BaLaCuS₃ (P2₁/m)
functional: HSE06
mean S NN distance: 2.544 Å